Computed values

- Ni5O8 (R-3m): r2SCAN+U (remark: without LO-TO splitting) top zone-centre optical mode 660 cm-1